C6H5IN2 (space group P-1) (at 4 GPa) was studied in rVV10, where its calculated band-gap energy equals 1.03 eV.
LiS (space group P6_3/mmc) ((0001) plane strained biaxially by +4.5%) was studied in hybrid DFT (HSE06), where its calculated band-gap energy equals 2.52 eV.
K2HfHF5 (space group Amm2) was studied in B3PW91, where its calculated band-gap energy equals 6.89 eV.
Within hybrid DFT (HSE06), CaCu2O3 (space group Pmmn) ((001) plane strained biaxially by -0.5%) is found to have a calculated band-gap energy of 0.00 eV.
CaTiIrAl (space group P-42m) was studied in hybrid DFT (HSE06), where its calculated band-gap energy equals 0.48 eV.
LiFe2B2 (space group I4/mmm) was studied in hybrid DFT (HSE06), where its calculated band-gap energy equals 0.00 eV.
SnGeSTe (space group Pm) (uniaxial [010] strain of +3%) was studied in hybrid DFT (HSE06), where its calculated band-gap energy equals 0.88 eV.
Within DFT (r2SCAN), AgCuAu3Sn3 (space group P3m1) ((10-10) plane strained biaxially by -1.5%) is found to have a calculated band-gap energy of 0.00 eV.
Within DFT-PBEsol, scheelite-type YVO4 (space group I41/a) (at 3 GPa) is found to have a calculated band-gap energy of 2.72 eV. In the lab, YVO4 (I41/amd) at ambient pressure shows a band gap of 3.5 eV (host of activated phosphor).
Within OFR2, Hf7Mo (space group I4/mmm) (constrained to the Ta7Mo lattice) is found to have a calculated band-gap energy of 0.00 eV.
Si (space group C2/m) was studied in GFN1-xTB (tight binding), where its calculated band-gap energy equals 0.42 eV. In experiments on Si (phase not stated), the band gap is 1.12 eV (near room temperature).
C6H16I2N2Pd (space group C2/c) (at 2 GPa) was studied in M05, where its calculated band-gap energy equals 3.51 eV.